Calculated properties

r2SCAN with HSE06 band edges gives Mg vacancy in MgScGaO4 (space group Imma) (in the growth that favours it most) (remark: further charges may be stable) a formation energy with the Fermi level at midgap of 2.33 eV.